{"compound": "H–Pt pair (neutral atoms, isolated)", "system": "lowest electronic state located, positive if the negative end points away from Pt", "method": "scalar-relativistic r2SCAN", "dipole moment (0.07 Å apart) [D]": 0.03, "dipole moment (0.1 Å apart) [D]": 0.03, "dipole moment (0.125 Å apart) [D]": 0.03, "dipole moment (0.15 Å apart) [D]": 0.04, "dipole moment (0.2 Å apart) [D]": 0.07, "dipole moment (0.25 Å apart) [D]": 0.11}
{"compound": "gaseous C11H23ClGeN2 (SMILES CC(C)[N]1C(C(C)(C)C)=[N+](C(C)C)[Ge-]1[Cl])", "system": "from the crystal with space group C2/c, 4 formula units per primitive cell, an ordered model of a disordered crystal", "method": "rev-vdW-DF2", "dipole moment [D]": 5.33, "mean Ge-Cl bond length [Å]": 2.282, "mean Ge-N bond length [Å]": 2.033}
{"compound": "Se–Y pair (neutral atoms, isolated)", "system": "lowest electronic state located, positive if the negative end points away from Y", "method": "scalar-relativistic r2SCAN", "dipole moment (2.2 Å apart) [D]": 5.38}
{"compound": "gaseous Hf(NEt2)(OMe)3", "method": "PBE0-D3(BJ)", "dipole moment [D]": 0.28, "HOMO energy [eV]": -5.85, "calculated HOMO-LUMO gap [eV]": 5.61, "zero-point energy [kJ/mol]": 687.7, "standard entropy at 298 K [J/(mol K)]": 627, "harmonic wavenumber of the strongest infrared band [cm-1]": 1225}
{"compound": "Na–Mo pair (neutral atoms, isolated)", "system": "lowest electronic state located, positive if the negative end points away from Mo", "method": "scalar-relativistic r2SCAN", "dipole moment (1.8 Å apart) [D]": -1.71, "dipole moment (2 Å apart) [D]": -1.35, "dipole moment (2.2 Å apart) [D]": -1.32, "dipole moment (2.4 Å apart) [D]": -1.47, "dipole moment (2.6 Å apart) [D]": -1.70}
{"compound": "an isolated pair of neutral N and I atoms", "system": "lowest electronic state found, positive if the I end is positive", "method": "scalar-relativistic r2SCAN", "dipole moment (0.2 Å apart) [D]": -2.09, "dipole moment (0.25 Å apart) [D]": -2.47, "dipole moment (0.3 Å apart) [D]": -3.00, "dipole moment (0.35 Å apart) [D]": -3.99, "dipole moment (0.4 Å apart) [D]": 1.81, "dipole moment (0.45 Å apart) [D]": 2.13}
{"compound": "Nb–Hg pair (neutral atoms, isolated)", "system": "lowest electronic state located, positive if the negative end points away from Hg", "method": "scalar-relativistic r2SCAN", "dipole moment (1.4 Å apart) [D]": -2.06, "dipole moment (1.5 Å apart) [D]": -2.08, "dipole moment (1.6 Å apart) [D]": -1.85, "dipole moment (1.8 Å apart) [D]": -1.25, "dipole moment (2 Å apart) [D]": -0.69, "dipole moment (2.2 Å apart) [D]": -0.18}
{"compound": "gaseous Nb(CH3C(CH2)(CH3)N)(N(CH3)2)3", "method": "ωB97X-D3(BJ)", "dipole moment [D]": 1.50}
{"compound": "gaseous ScCl3(PMe3)", "method": "PBE0-D3(BJ)", "dipole moment [D]": 5.98, "HOMO energy [eV]": -8.20, "calculated HOMO-LUMO gap [eV]": 6.61, "zero-point energy [kJ/mol]": 310.1, "standard entropy at 298 K [J/(mol K)]": 489, "harmonic wavenumber of the strongest infrared band [cm-1]": 446}
{"compound": "Cu–Hg pair (neutral atoms, isolated)", "system": "lowest electronic state located, positive if the negative end points away from Hg", "method": "scalar-relativistic r2SCAN", "dipole moment (2.4 Å apart) [D]": 0.60}
{"compound": "K–Co pair (neutral atoms, isolated)", "system": "lowest electronic state located, positive if the negative end points away from Co", "method": "scalar-relativistic r2SCAN", "dipole moment (1.8 Å apart) [D]": -5.59, "dipole moment (2 Å apart) [D]": -6.04, "dipole moment (2.2 Å apart) [D]": -6.33, "dipole moment (2.4 Å apart) [D]": -6.63}
{"compound": "gaseous AlH2I", "system": "name: dihydridoiodoaluminium", "method": "ωB97M-V without VV10//ωB97X-D3(BJ)", "dipole moment [D]": 1.02}
{"compound": "gaseous VBr", "system": "name: vanadium monobromide", "method": "ωB97M-V without VV10//ωB97X-D3(BJ)", "dipole moment [D]": 4.88}
{"compound": "gaseous CHF=CF", "system": "name: 1,2-difluorovinyl radical", "method": "ωB97M-V without VV10//ωB97X-D3(BJ)", "dipole moment [D]": 1.27}
{"compound": "gaseous In(CF3)3", "method": "PBE0-D3(BJ)", "dipole moment [D]": 0.07, "HOMO energy [eV]": -8.84, "calculated HOMO-LUMO gap [eV]": 5.91, "zero-point energy [kJ/mol]": 103.8, "standard entropy at 298 K [J/(mol K)]": 543, "harmonic wavenumber of the strongest infrared band [cm-1]": 1141}
{"compound": "gaseous SnMe(NMe2)3", "system": "name: tris(dimethylamido)(methyl)tin", "method": "ωB97M-V without VV10//ωB97X-D3(BJ)", "dipole moment [D]": 1.08}
{"compound": "gaseous C8H12Si (SMILES C=C[Si](C=C)(C=C)C=C)", "system": "from the crystal with space group Pbca, 8 formula units per primitive cell", "method": "rev-vdW-DF2", "dipole moment [D]": 0.24, "lowest harmonic wavenumber [cm-1]": 54, "mean Si-C bond length [Å]": 1.873}
{"compound": "gaseous [InFCl2]2", "method": "PBE0-D3(BJ)", "dipole moment [D]": 0.02, "HOMO energy [eV]": -9.59, "calculated HOMO-LUMO gap [eV]": 6.47, "zero-point energy [kJ/mol]": 24.3, "standard entropy at 298 K [J/(mol K)]": 481, "harmonic wavenumber of the strongest infrared band [cm-1]": 435}
{"compound": "gaseous MoO(OOH)Cl3", "method": "ωB97X-D3(BJ)", "dipole moment [D]": 3.00}
{"compound": "an isolated pair of neutral Li and Pb atoms", "system": "lowest electronic state found, positive if the Pb end is positive", "method": "scalar-relativistic r2SCAN", "dipole moment (0.4 Å apart) [D]": -0.51, "dipole moment (0.45 Å apart) [D]": -0.49, "dipole moment (0.5 Å apart) [D]": -0.57, "dipole moment (0.6 Å apart) [D]": -1.17, "dipole moment (0.7 Å apart) [D]": -2.17, "dipole moment (0.8 Å apart) [D]": -2.52}
{"compound": "He–Pb pair (neutral atoms, isolated)", "system": "lowest electronic state located, positive if the negative end points away from Pb", "method": "scalar-relativistic r2SCAN", "dipole moment (0.35 Å apart) [D]": -0.61, "dipole moment (0.4 Å apart) [D]": -0.58, "dipole moment (0.45 Å apart) [D]": -0.57, "dipole moment (0.5 Å apart) [D]": -0.63, "dipole moment (0.6 Å apart) [D]": -1.02, "dipole moment (0.7 Å apart) [D]": -1.69}
{"compound": "gaseous ScCl3(NH2Me)", "method": "PBE0-D3(BJ)", "dipole moment [D]": 5.64, "HOMO energy [eV]": -8.60, "calculated HOMO-LUMO gap [eV]": 7.09, "zero-point energy [kJ/mol]": 187.2, "standard entropy at 298 K [J/(mol K)]": 421, "harmonic wavenumber of the strongest infrared band [cm-1]": 453}
{"compound": "gaseous Hf(C12H14NO)2(NMe2)2 (C12H14NO has SMILES CC([O-])=CC(C)=Nc1ccc(C)cc1)", "system": "from the crystal with space group P21/c, 4 formula units per primitive cell", "method": "rev-vdW-DF2", "dipole moment [D]": 3.94, "mean Hf-O bond length [Å]": 2.057, "mean Hf-N bond length [Å]": 2.213}
{"compound": "gaseous Ti(NMe2)4(PH3)", "method": "PBE0-D3(BJ)", "dipole moment [D]": 0.22, "HOMO energy [eV]": -5.76, "calculated HOMO-LUMO gap [eV]": 5.33, "zero-point energy [kJ/mol]": 923.1, "standard entropy at 298 K [J/(mol K)]": 694, "harmonic wavenumber of the strongest infrared band [cm-1]": 2966}
{"compound": "gaseous Fe(C2Me2)(CO)3", "system": "name: (2-butyne)tricarbonyliron", "method": "ωB97M-V without VV10//ωB97X-D3(BJ)", "dipole moment [D]": 2.47}
{"compound": "Cr–Sn pair (neutral atoms, isolated)", "system": "lowest electronic state located, positive if the negative end points away from Sn", "method": "scalar-relativistic r2SCAN", "dipole moment (0.3 Å apart) [D]": 1.84, "dipole moment (0.35 Å apart) [D]": 2.12, "dipole moment (0.4 Å apart) [D]": 1.48, "dipole moment (0.45 Å apart) [D]": 0.15, "dipole moment (0.5 Å apart) [D]": -3.73, "dipole moment (0.6 Å apart) [D]": -2.73}
{"compound": "gaseous PtO3", "system": "name: platinum trioxide", "method": "ωB97M-V without VV10//ωB97X-D3(BJ)", "dipole moment [D]": 0.00}
{"compound": "gaseous HfF(NMe2)3", "method": "PBE0-D3(BJ)", "dipole moment [D]": 1.97, "HOMO energy [eV]": -6.16, "calculated HOMO-LUMO gap [eV]": 5.82, "zero-point energy [kJ/mol]": 645.1, "standard entropy at 298 K [J/(mol K)]": 557, "harmonic wavenumber of the strongest infrared band [cm-1]": 2972}
{"compound": "He–V pair (neutral atoms, isolated)", "system": "lowest electronic state located, positive if the negative end points away from V", "method": "scalar-relativistic r2SCAN", "dipole moment (0.6 Å apart) [D]": 2.48, "dipole moment (0.7 Å apart) [D]": 2.50, "dipole moment (0.8 Å apart) [D]": 2.19, "dipole moment (0.9 Å apart) [D]": 1.67, "dipole moment (1 Å apart) [D]": 1.03, "dipole moment (1.1 Å apart) [D]": 0.61}
{"compound": "Ti–Rh pair (neutral atoms, isolated)", "system": "lowest electronic state located, positive if the negative end points away from Rh", "method": "scalar-relativistic r2SCAN", "dipole moment (0.25 Å apart) [D]": 0.98, "dipole moment (0.3 Å apart) [D]": 0.62, "dipole moment (0.35 Å apart) [D]": -0.63, "dipole moment (0.4 Å apart) [D]": -2.65, "dipole moment (0.45 Å apart) [D]": -4.38, "dipole moment (0.5 Å apart) [D]": -3.26}
{"compound": "an isolated pair of neutral Al and Re atoms", "system": "lowest electronic state found, positive if the Re end is positive", "method": "scalar-relativistic r2SCAN", "dipole moment (1.2 Å apart) [D]": 2.03, "dipole moment (1.3 Å apart) [D]": 1.97, "dipole moment (1.4 Å apart) [D]": -0.56, "dipole moment (1.5 Å apart) [D]": -0.07, "dipole moment (1.6 Å apart) [D]": 0.22, "dipole moment (1.8 Å apart) [D]": 0.49}
{"compound": "gaseous GeCl3(OMe)", "system": "name: trichloro(methoxy)germane", "method": "ωB97M-V without VV10//ωB97X-D3(BJ)", "dipole moment [D]": 1.62}